formula & symmetry & theory & bulk modulus [GPa] \\
\hline
Y2PtZn16 & R3m & r2SCAN+rVV10 & 105 \\